DFT (PBEsol) predicts that In2Zn (space group Fm-3m) has a bulk modulus of 50 GPa.

PET-OMAD-S (machine-learned potential) predicts that Bi2LuO4I (space group P4/mmm) has a bulk modulus of 63 GPa.